Relaxed structures from a DFT study of these cases:
- tricarbonyl(trimethylenemethane)ruthenium adsorbed on a full inhibitor layer of (dimethylamino)dimethyl(octyl)silane (bound by SiMe2(nOct)(NMe2) → SiC12H28N* + ½ H2; 1.9 per nm²) on bare Ru(0001)
- the reaction Ru(tmm)(CO)3 → Ru(tmm)(CO)2* + CO* (Ru(tmm)(CO)3 = tricarbonyl(trimethylenemethane)ruthenium) at a full inhibitor layer of (dimethylamino)dimethyl(octyl)silane (bound by SiMe2(nOct)(NMe2) → SiC12H28N* + ½ H2; 1.9 per nm²) on bare Ru(0001)
- the reaction Ru(tmm)(CO)3 → Ru(tmm)(CO)3* (between the inhibitors; Ru(tmm)(CO)3 = tricarbonyl(trimethylenemethane)ruthenium) at a full inhibitor layer of (dimethylamino)dimethyl(octyl)silane (bound by SiMe2(nOct)(NMe2) → SiC12H28N* + ½ H2; 1.9 per nm²) on bare Ru(0001)
- the reaction Ru(tmm)(CO)3 → C7H5O3Ru* + H* (by C-H scission; Ru(tmm)(CO)3 = tricarbonyl(trimethylenemethane)ruthenium) at a full inhibitor layer of (dimethylamino)dimethyl(octyl)silane (bound by SiMe2(nOct)(NMe2) → SiC12H28N* + ½ H2; 1.9 per nm²) on bare Ru(0001)
- tricarbonyl(trimethylenemethane)ruthenium adsorbed on a full inhibitor layer of (dimethylamino)dimethyl(octyl)silane (bound by SiMe2(nOct)(NMe2) → SiC12H28N* + ½ H2; 1.9 per nm²), less one molecule per cell, on bare Ru(0001)
- the reaction Ru(tmm)(CO)3 → C7H5O3Ru* + H* (by C-H scission; Ru(tmm)(CO)3 = tricarbonyl(trimethylenemethane)ruthenium) at a full inhibitor layer of (dimethylamino)dimethyl(octyl)silane (bound by SiMe2(nOct)(NMe2) → SiC12H28N* + ½ H2; 1.9 per nm²), less one molecule per cell, on bare Ru(0001)
- the reaction Ru(tmm)(CO)3 → Ru(tmm)(CO)2* + CO* (Ru(tmm)(CO)3 = tricarbonyl(trimethylenemethane)ruthenium) at a full inhibitor layer of (dimethylamino)dimethyl(octyl)silane (bound by SiMe2(nOct)(NMe2) → SiC12H28N* + ½ H2; 1.9 per nm²), less one molecule per cell, on bare Ru(0001)
- the reaction Ru(tmm)(CO)3 → Ru(tmm)(CO)3* (between the inhibitors; Ru(tmm)(CO)3 = tricarbonyl(trimethylenemethane)ruthenium) at a full inhibitor layer of (dimethylamino)dimethyl(octyl)silane (bound by SiMe2(nOct)(NMe2) → SiC12H28N* + ½ H2; 1.9 per nm²), less one molecule per cell, on bare Ru(0001)

They can include metastable forms and reference structures, such as a clean host or a free molecule. Learned potentials proposed many of the starting structures, and made any amorphous part.

A slab (C43H90N3O3Ru101Si3), relaxed in r2SCAN+rVV10 with the first 50 atoms held:
243
Lattice="13.485 0 0 -6.7425 11.6784 0 0 0 30" pbc="T T F"
Ru 0 1.557 6
Ru 2.697 1.557 6
Ru 5.394 1.557 6
Ru 8.091 1.557 6
Ru 10.788 1.557 6
Ru -1.349 3.893 6
Ru 1.348 3.893 6
Ru 4.045 3.893 6
Ru 6.742 3.893 6
Ru 9.439 3.893 6
Ru -2.697 6.229 6
Ru 0 6.229 6
Ru 2.697 6.229 6
Ru 5.394 6.229 6
Ru 8.091 6.229 6
Ru -4.046 8.564 6
Ru -1.349 8.564 6
Ru 1.348 8.564 6
Ru 4.045 8.564 6
Ru 6.742 8.564 6
Ru -5.394 10.9 6
Ru -2.697 10.9 6
Ru 0 10.9 6
Ru 2.697 10.9 6
Ru 5.394 10.9 6
Ru 1.348 0.779 8.126
Ru 4.045 0.779 8.126
Ru 6.742 0.779 8.126
Ru 9.439 0.779 8.126
Ru 12.136 0.779 8.126
Ru 0 3.114 8.126
Ru 2.697 3.114 8.126
Ru 5.394 3.114 8.126
Ru 8.091 3.114 8.126
Ru 10.788 3.114 8.126
Ru -1.349 5.45 8.126
Ru 1.348 5.45 8.126
Ru 4.045 5.45 8.126
Ru 6.742 5.45 8.126
Ru 9.439 5.45 8.126
Ru -2.697 7.786 8.126
Ru 0 7.786 8.126
Ru 2.697 7.786 8.126
Ru 5.394 7.786 8.126
Ru 8.091 7.786 8.126
Ru -4.046 10.121 8.126
Ru -1.349 10.121 8.126
Ru 1.348 10.121 8.126
Ru 4.045 10.121 8.126
Ru 6.742 10.121 8.126
Ru 5.395 1.545 10.244
Ru 2.701 1.558 10.245
Ru 8.081 1.565 10.246
Ru 10.789 1.551 10.247
Ru -1.328 3.906 10.248
Ru 1.354 3.898 10.242
Ru 9.445 3.891 10.242
Ru 0.007 6.221 10.247
Ru 2.704 6.213 10.221
Ru 8.093 6.229 10.231
Ru -1.353 8.578 10.223
Ru 1.334 8.564 10.232
Ru 5.381 10.888 10.227
Ru -0.007 1.559 10.252
Ru 4.027 3.901 10.257
Ru 6.753 3.888 10.254
Ru -2.691 6.236 10.262
Ru 5.395 6.233 10.258
Ru 6.744 8.55 10.256
Ru -4.049 8.56 10.257
Ru 4.067 8.566 10.262
Ru -5.382 10.898 10.252
Ru -2.692 10.895 10.251
Ru -0.013 10.912 10.268
Ru 2.7 10.89 10.259
Ru 1.366 0.776 12.27
Ru 4.068 0.783 12.33
Ru 9.446 0.777 12.337
Ru 12.116 0.757 12.27
Ru 2.724 3.139 12.289
Ru 5.374 3.138 12.277
Ru 10.83 3.126 12.29
Ru 4.084 5.4 12.298
Ru 6.755 5.419 12.279
Ru -1.37 5.455 12.307
Ru 9.446 5.469 12.315
Ru -2.694 7.764 12.285
Ru 0.067 7.763 12.305
Ru 2.678 7.781 12.275
Ru 8.128 7.764 12.285
Ru -4.06 10.109 12.289
Ru 1.358 10.121 12.286
Ru 6.741 10.122 12.288
Ru 6.775 0.815 12.377
Ru -0.003 3.069 12.361
Ru 8.11 3.139 12.408
Ru 5.402 7.742 12.381
Ru -1.351 10.103 12.385
Ru 4.094 10.114 12.352
Ru 1.335 5.447 12.567
H 9.477 3.949 13.372
C 1.296 7.086 13.82
C 8.097 1.673 13.869
H 2.363 7.56 14.04
H 9.112 1.066 14.096
C 5.378 10.472 14.091
H 6.532 10.343 14.151
H 0.783 0.841 14.436
C 4.388 1.006 14.419
N 0.043 2.826 14.544
H -4.743 10.056 14.503
H 5.243 11.48 14.515
H 5.45 1.222 14.592
H 7.124 6.316 14.626
H -2.889 8.324 14.608
H 2.023 2.115 14.661
H 6.345 3.627 14.734
Si 0.64 4.565 14.681
N 5.46 7.605 14.71
H -1.18 7.85 14.685
H 7.553 8.04 14.713
H 0.563 9.445 14.677
N -1.478 9.922 14.687
H 3.87 1.875 14.834
H -1.719 5.542 14.762
H 4.967 5.556 14.807
H 0.903 7.211 14.831
H 11.904 1.523 14.906
C 1.013 1.811 14.931
H 11.473 3.226 14.884
H 2.524 9.446 15.032
H 3.595 6.641 15.075
C 6.852 7.279 15.077
C -1.913 8.564 15.054
H 0.216 11.13 15.11
C 7.623 1.936 15.221
C -1.237 2.521 15.188
C -0.116 10.101 15.229
C 4.652 6.501 15.27
Si 4.953 9.216 15.391
Si -2.613 11.155 15.389
C 6.682 2.983 15.547
C -0.875 5.393 15.452
C -4.305 10.376 15.464
H 2.929 4.457 15.67
H -0.616 6.371 15.848
O 9.469 6.301 15.916
C 3.167 9.282 15.895
H -5.009 11.085 15.908
H 0.986 1.622 16.015
C 9.081 5.221 16.042
C 1.928 4.513 16.11
H -2.008 8.443 16.145
H -4.27 9.495 16.111
H 6.969 7.182 16.163
H 8.965 0.61 16.313
H -1.125 2.552 16.278
H 5.921 2.753 16.288
H -1.253 4.81 16.295
H -0.071 9.825 16.292
C 8.131 1.301 16.414
H 4.81 6.416 16.356
H 2.841 8.39 16.432
Ru 8.579 3.451 16.569
H 1.501 6.593 16.565
H 3.039 10.132 16.573
H 1.805 3.581 16.677
H 7.012 9.33 16.789
H 6.073 11.654 16.772
H 3.952 1.844 17.034
C 5.948 9.506 16.967
C 1.821 5.693 17.097
H 7.419 1.028 17.187
C -2.157 11.462 17.196
H -1.08 11.642 17.274
C 10.205 3.286 17.541
H 2.814 5.938 17.49
C 5.776 10.918 17.531
C 3.854 1.016 17.746
H 5.644 8.767 17.722
H 4.719 11.124 17.743
H 2.775 0.82 17.826
H 1.164 8.217 17.824
H -2.366 10.585 17.822
C 7.56 3.962 18.05
H 0.207 4.602 18.049
H -0.824 6.726 17.988
O 11.097 3.244 18.271
C 0.875 5.438 18.283
H -0.027 1.63 18.522
H -5.839 10.982 18.602
H 4.119 3.588 18.688
C 0.001 6.629 18.702
H 1.391 10.641 18.675
C 0.714 7.976 18.795
H 3.344 9.103 18.822
C 6.584 11.179 18.799
O 6.932 4.378 18.922
H -0.037 8.756 18.966
C 4.379 1.498 19.094
H 5.475 1.548 19.05
H 1.475 5.1 19.133
C -0.347 0.924 19.302
H 12.068 1.112 19.439
H 2.741 2.849 19.483
C 3.84 2.87 19.472
H 2.708 11.431 19.536
H 6.279 10.466 19.575
C 2.001 10.6 19.581
H -0.467 6.396 19.666
C 2.722 9.262 19.711
H 4.138 0.766 19.875
H 2.391 7.147 19.871
C 1.788 8.061 19.875
H 0.355 3.381 20.259
H 4.354 5.464 20.337
H 1.335 10.775 20.431
H 1.461 1.132 20.463
C 0.379 1.26 20.598
H 3.41 9.299 20.561
H 5.447 3.312 20.828
C 4.353 3.373 20.813
H 1.304 8.1 20.859
H 2.839 4.889 21.011
C 0.08 2.682 21.058
C 3.929 4.805 21.106
H -1.003 2.795 21.188
H 0.084 0.55 21.38
H 3.998 2.711 21.612
H 0.732 5.223 21.96
H 4.421 7.408 22
H 1.87 2.978 22.208
C 0.789 3.089 22.342
C 4.347 5.297 22.484
H 5.431 5.183 22.592
C 3.954 6.747 22.735
H 2.872 6.877 22.652
C 0.466 4.52 22.754
H -0.602 4.639 22.95
H 0.51 2.4 23.148
H 3.894 4.653 23.246
H 1.007 4.815 23.655
H 4.257 7.083 23.727

A slab (C43H90N3O3Ru101Si3), relaxed in r2SCAN+rVV10 with the first 50 atoms held:
243
Lattice="13.485 0 0 -6.7425 11.6784 0 0 0 30" pbc="T T F"
Ru 0 1.557 6
Ru 2.697 1.557 6
Ru 5.394 1.557 6
Ru 8.091 1.557 6
Ru 10.788 1.557 6
Ru -1.349 3.893 6
Ru 1.348 3.893 6
Ru 4.045 3.893 6
Ru 6.742 3.893 6
Ru 9.439 3.893 6
Ru -2.697 6.229 6
Ru 0 6.229 6
Ru 2.697 6.229 6
Ru 5.394 6.229 6
Ru 8.091 6.229 6
Ru -4.046 8.564 6
Ru -1.349 8.564 6
Ru 1.348 8.564 6
Ru 4.045 8.564 6
Ru 6.742 8.564 6
Ru -5.394 10.9 6
Ru -2.697 10.9 6
Ru 0 10.9 6
Ru 2.697 10.9 6
Ru 5.394 10.9 6
Ru 1.348 0.779 8.126
Ru 4.045 0.779 8.126
Ru 6.742 0.779 8.126
Ru 9.439 0.779 8.126
Ru 12.136 0.779 8.126
Ru 0 3.114 8.126
Ru 2.697 3.114 8.126
Ru 5.394 3.114 8.126
Ru 8.091 3.114 8.126
Ru 10.788 3.114 8.126
Ru -1.349 5.45 8.126
Ru 1.348 5.45 8.126
Ru 4.045 5.45 8.126
Ru 6.742 5.45 8.126
Ru 9.439 5.45 8.126
Ru -2.697 7.786 8.126
Ru 0 7.786 8.126
Ru 2.697 7.786 8.126
Ru 5.394 7.786 8.126
Ru 8.091 7.786 8.126
Ru -4.046 10.121 8.126
Ru -1.349 10.121 8.126
Ru 1.348 10.121 8.126
Ru 4.045 10.121 8.126
Ru 6.742 10.121 8.126
Ru 5.395 1.541 10.247
Ru 2.698 1.556 10.245
Ru 8.078 1.56 10.237
Ru 10.789 1.551 10.25
Ru 1.348 3.892 10.239
Ru 9.441 3.89 10.244
Ru -0.001 6.21 10.24
Ru 2.702 6.225 10.231
Ru 8.091 6.227 10.24
Ru 1.36 8.564 10.236
Ru 4.061 8.565 10.229
Ru -5.382 10.898 10.247
Ru -2.692 10.892 10.248
Ru 5.382 10.893 10.217
Ru -0.014 1.556 10.256
Ru -1.329 3.908 10.253
Ru 4.026 3.901 10.254
Ru 6.747 3.891 10.259
Ru -2.691 6.235 10.259
Ru 5.386 6.238 10.252
Ru -4.048 8.559 10.259
Ru -1.357 8.576 10.261
Ru 6.744 8.55 10.252
Ru -0.012 10.912 10.272
Ru 2.697 10.889 10.26
Ru 12.113 0.733 12.281
Ru 1.363 0.775 12.268
Ru 4.056 0.792 12.331
Ru 9.437 0.785 12.338
Ru 2.714 3.135 12.285
Ru 5.36 3.133 12.279
Ru 10.817 3.136 12.273
Ru -1.397 5.443 12.308
Ru 4.081 5.406 12.298
Ru 6.738 5.427 12.294
Ru 9.455 5.445 12.313
Ru -2.721 7.773 12.293
Ru 0.019 7.775 12.283
Ru 2.641 7.763 12.315
Ru 8.115 7.782 12.29
Ru -4.069 10.114 12.283
Ru 1.369 10.119 12.29
Ru 4.063 10.099 12.344
Ru 6.742 10.121 12.281
Ru 6.773 0.812 12.381
Ru -0.008 3.067 12.367
Ru 8.12 3.134 12.383
Ru 5.386 7.749 12.377
Ru -1.374 10.126 12.395
Ru 1.335 5.437 12.52
H 8.083 4.692 13.395
C 1.449 7.043 13.81
C 8.14 1.708 13.875
H 0.381 7.512 14.043
C 5.359 10.553 14.04
H 9.138 1.061 14.093
H 6.509 10.377 14.129
C 4.358 1.131 14.409
H 5.252 11.571 14.462
H 0.572 0.854 14.582
H 5.407 1.4 14.587
N -0.019 2.879 14.553
H -4.795 10.253 14.621
H 1.902 2.025 14.725
Si 0.652 4.595 14.66
H 7.176 6.458 14.668
N 5.483 7.702 14.69
H 7.563 8.193 14.707
H -3.021 8.489 14.694
H 0.509 9.467 14.728
N -1.528 10.005 14.72
H 3.788 1.976 14.809
H 11.426 3.409 14.811
H 6.363 3.631 14.77
H 5.051 5.645 14.846
H -1.651 5.679 14.802
H 1.81 7.069 14.84
H -1.357 7.91 14.78
H 11.753 1.679 14.866
C 0.872 1.822 15.017
H 3.642 6.706 14.991
H 2.492 9.084 14.97
C -1.34 2.659 15.15
C 6.879 7.423 15.086
C -2.035 8.682 15.13
H 0.206 11.163 15.122
C 7.686 1.964 15.235
C 4.687 6.594 15.257
Si 4.913 9.302 15.346
C -0.159 10.147 15.262
Si -2.615 11.29 15.411
C -0.795 5.501 15.47
C 6.728 2.992 15.574
H 2.98 4.541 15.55
C -4.327 10.566 15.566
H -0.464 6.474 15.828
C 3.126 9.274 15.832
O 9.48 6.365 15.924
C 1.999 4.529 16.036
H -4.986 11.306 16.024
H 0.835 1.721 16.113
C 9.094 5.285 16.051
H -1.269 2.7 16.242
H 6.984 7.366 16.176
H -2.12 8.597 16.224
H -4.298 9.699 16.231
H 2.859 10.255 16.238
H 9.093 0.691 16.302
H 5.982 2.745 16.325
H -1.174 4.956 16.338
H -0.125 9.892 16.33
C 8.234 1.346 16.421
H 4.79 6.555 16.352
Ru 8.615 3.509 16.584
H 1.946 3.568 16.56
H 1.524 6.572 16.625
H 2.932 8.531 16.609
H 6.959 9.558 16.726
H 12.554 0.113 16.81
C 5.886 9.633 16.923
H 3.967 1.99 17.115
C 1.891 5.652 17.088
H 5.724 0.159 17.22
H 7.548 1.041 17.206
C -2.091 11.618 17.194
H 2.889 5.903 17.462
C 5.604 11.003 17.545
C 10.229 3.42 17.585
H 5.66 8.845 17.655
C 3.906 1.135 17.8
H -2.235 10.729 17.821
H 4.541 11.103 17.798
H 2.836 0.912 17.903
H 0.285 4.52 18.006
H 1.297 8.146 18.024
C 7.567 3.988 18.052
H -0.669 6.676 18.172
O 11.108 3.442 18.332
C 0.99 5.311 18.285
H -0.21 1.729 18.581
H -5.988 11.109 18.564
C 0.18 6.491 18.84
C 6.436 11.27 18.796
H 4.139 3.672 18.908
O 6.908 4.377 18.914
H 3.553 8.914 18.854
C 0.949 7.802 19.006
H 5.554 1.658 19.074
H 1.613 4.88 19.075
C 4.462 1.566 19.152
C -0.508 0.996 19.343
H 1.688 10.495 19.31
H 0.252 8.572 19.353
H 11.908 1.169 19.51
C 3.894 2.89 19.639
H 6.177 10.529 19.563
H 2.797 2.834 19.669
H -0.255 6.196 19.802
H 2.712 6.812 19.75
C 3.091 8.918 19.849
H 4.276 0.781 19.895
C 2.142 7.724 19.954
C 2.427 10.27 20.084
H 3.162 11.077 20.08
H 0.293 3.417 20.368
H 1.325 1.132 20.469
C 0.25 1.284 20.632
H 3.909 8.785 20.564
H 4.449 5.425 20.722
H 5.512 3.242 21.009
C 4.418 3.3 21.008
H 1.781 7.628 20.986
H 1.912 10.293 21.048
C 0.004 2.697 21.144
H -1.072 2.842 21.297
H 2.905 4.807 21.28
H -0.047 0.558 21.4
C 3.99 4.703 21.41
H 4.072 2.578 21.758
H 0.762 5.175 22.153
H 1.823 2.884 22.272
C 0.748 3.024 22.432
H 4.446 7.213 22.557
C 4.356 5.066 22.842
C 0.48 4.443 22.916
H 5.435 4.936 22.982
H -0.581 4.589 23.131
H 2.877 6.628 23.107
H 0.461 2.308 23.21
C 3.956 6.488 23.211
H 3.873 4.357 23.524
H 1.041 4.676 23.823
H 4.226 6.731 24.24

A slab (C36H84N3Ru100Si3), relaxed in r2SCAN+rVV10 with the first 50 atoms held:
226
Lattice="13.485 0 0 -6.7425 11.6784 0 0 0 30" pbc="T T F"
Ru 0 1.557 6
Ru 2.697 1.557 6
Ru 5.394 1.557 6
Ru 8.091 1.557 6
Ru 10.788 1.557 6
Ru -1.349 3.893 6
Ru 1.348 3.893 6
Ru 4.045 3.893 6
Ru 6.742 3.893 6
Ru 9.439 3.893 6
Ru -2.697 6.229 6
Ru 0 6.229 6
Ru 2.697 6.229 6
Ru 5.394 6.229 6
Ru 8.091 6.229 6
Ru -4.046 8.564 6
Ru -1.349 8.564 6
Ru 1.348 8.564 6
Ru 4.045 8.564 6
Ru 6.742 8.564 6
Ru -5.394 10.9 6
Ru -2.697 10.9 6
Ru 0 10.9 6
Ru 2.697 10.9 6
Ru 5.394 10.9 6
Ru 1.348 0.779 8.126
Ru 4.045 0.779 8.126
Ru 6.742 0.779 8.126
Ru 9.439 0.779 8.126
Ru 12.136 0.779 8.126
Ru 0 3.114 8.126
Ru 2.697 3.114 8.126
Ru 5.394 3.114 8.126
Ru 8.091 3.114 8.126
Ru 10.788 3.114 8.126
Ru -1.349 5.45 8.126
Ru 1.348 5.45 8.126
Ru 4.045 5.45 8.126
Ru 6.742 5.45 8.126
Ru 9.439 5.45 8.126
Ru -2.697 7.786 8.126
Ru 0 7.786 8.126
Ru 2.697 7.786 8.126
Ru 5.394 7.786 8.126
Ru 8.091 7.786 8.126
Ru -4.046 10.121 8.126
Ru -1.349 10.121 8.126
Ru 1.348 10.121 8.126
Ru 4.045 10.121 8.126
Ru 6.742 10.121 8.126
Ru 5.389 1.55 10.233
Ru 8.088 1.565 10.241
Ru 10.788 1.556 10.242
Ru -0.004 6.213 10.244
Ru 2.7 6.222 10.238
Ru 1.362 8.561 10.23
Ru 4.062 8.566 10.232
Ru -5.381 10.9 10.243
Ru -2.699 10.887 10.24
Ru -0.016 10.898 10.249
Ru 2.702 10.89 10.245
Ru 5.381 10.897 10.218
Ru -0.016 1.564 10.262
Ru 2.697 1.557 10.254
Ru -1.338 3.906 10.259
Ru 1.341 3.894 10.257
Ru 4.039 3.901 10.268
Ru 6.743 3.896 10.261
Ru 9.435 3.89 10.255
Ru -2.697 6.235 10.258
Ru 5.39 6.234 10.259
Ru 8.085 6.223 10.25
Ru -4.047 8.56 10.258
Ru -1.361 8.58 10.263
Ru 6.741 8.551 10.255
Ru 12.101 0.739 12.296
Ru 1.363 0.771 12.275
Ru 4.027 0.807 12.321
Ru 6.798 0.782 12.267
Ru 9.414 0.792 12.283
Ru 2.688 3.13 12.297
Ru 5.392 3.078 12.338
Ru 8.108 3.113 12.306
Ru 10.752 3.12 12.287
Ru 4.075 5.424 12.305
Ru 6.74 5.415 12.291
Ru 9.436 5.443 12.3
Ru -1.407 5.458 12.312
Ru -2.724 7.782 12.297
Ru 0.009 7.79 12.291
Ru 2.648 7.753 12.32
Ru 8.123 7.776 12.294
Ru -4.056 10.124 12.286
Ru 6.762 10.129 12.283
Ru 1.383 10.16 12.279
Ru -0.03 3.075 12.4
Ru 5.396 7.75 12.389
Ru 4.056 10.108 12.351
Ru -1.367 10.17 12.386
Ru 1.303 5.458 12.528
C 1.445 7.07 13.817
C 5.382 10.628 13.993
H 0.387 7.58 14.051
H 6.551 10.478 14.087
C 4.466 1.771 14.19
H 5.408 2.366 14.36
H 5.265 11.656 14.407
H 3.659 2.369 14.646
N -0.166 2.979 14.624
H 0.676 9.69 14.584
Si 0.548 4.683 14.662
H 7.307 6.558 14.667
N 5.579 7.775 14.718
H 7.646 8.306 14.689
N -1.291 10.453 14.706
H 1.708 2.053 14.839
H 11.282 3.562 14.764
H 1.805 7.074 14.849
H 0.592 11.444 14.822
H 0.336 0.942 14.866
H 11.573 1.83 14.932
H 5.147 5.723 14.926
H -1.73 5.833 14.85
H -1.326 8.366 14.953
H -2.915 9.116 15.009
H 3.742 6.793 15.061
C 6.99 7.52 15.088
H 2.587 8.957 15.121
C 0.133 10.492 15.101
H -4.475 11 15.12
C 0.681 1.931 15.184
C -1.516 2.818 15.18
Si 4.586 0.272 15.319
C 4.79 6.682 15.32
C -1.875 9.235 15.314
Si 5.004 9.391 15.329
H 2.9 4.707 15.428
C -0.858 5.656 15.496
H -0.497 6.635 15.81
C 3.24 9.357 15.894
C -3.839 11.394 15.918
C 1.959 4.635 15.983
H 2.932 10.39 16.085
H 7.12 7.476 16.177
H 0.254 10.337 16.182
H 0.669 1.959 16.286
H -1.502 2.924 16.275
H 2.393 0.565 16.373
H -1.215 5.14 16.391
H 4.901 6.673 16.416
H -1.811 9.267 16.413
H 1.993 3.66 16.482
H 7.103 9.915 16.515
H 6.54 1.102 16.635
H 1.429 6.638 16.671
H -3.734 10.632 16.694
H 12.259 0.238 16.837
H 3.119 8.784 16.817
C 6.058 9.812 16.835
C 5.509 0.818 16.877
H 4.848 2.879 16.943
C 1.885 5.724 17.067
H 2.896 6.019 17.367
C 4.828 1.993 17.59
H 6.047 8.98 17.552
C 5.64 11.098 17.557
H -1.161 11.647 17.571
H 3.765 1.773 17.764
H 0.301 4.62 18.035
H 4.66 10.964 18.032
H -5.84 11.604 18.118
C 1.112 5.302 18.318
H 1.713 8.096 18.341
H -0.371 6.835 18.544
H -0.517 1.946 18.601
C 6.666 11.514 18.606
H 6.547 2.492 18.784
C 5.473 2.327 18.931
H 5.067 4.441 19.021
H 1.778 4.717 18.963
H 4.049 8.63 18.987
C 0.507 6.477 19.095
C -0.391 1.136 19.333
C 1.447 7.665 19.314
H 6.77 10.704 19.34
H 5.387 1.456 19.593
H 3.773 3.437 19.646
C 4.866 3.542 19.62
H 3.167 6.418 19.653
H 1.646 1.651 19.784
H 0.898 8.45 19.843
H 12.133 1.046 19.855
C 3.776 8.438 20.032
H 0.136 6.12 20.062
C 2.726 7.328 20.071
H 2.477 10.183 20.171
C 0.7 1.515 20.327
H 0.256 3.618 20.459
H 4.687 8.081 20.524
C 3.332 9.74 20.687
H 4.138 10.477 20.679
H 0.866 0.675 21.014
C 5.386 3.741 21.04
H 6.483 3.736 21.029
C 0.404 2.769 21.138
H 5.259 5.883 21.104
H 2.484 7.093 21.115
H 2.464 3.174 21.592
H 3.799 5.071 21.623
H -0.543 2.641 21.678
H 5.086 2.883 21.654
C 4.893 5.027 21.685
H 3.042 9.573 21.728
C 1.512 3.103 22.131
H 1.195 5.245 22.21
H 1.626 2.271 22.836
C 1.261 4.395 22.895
C 5.314 5.189 23.139
H 6.404 5.111 23.214
H 5.267 7.358 23.172
H 0.322 4.348 23.452
H 2.063 4.604 23.606
H 4.908 4.358 23.726
C 4.85 6.515 23.73
H 3.761 6.601 23.69
H 5.157 6.623 24.772
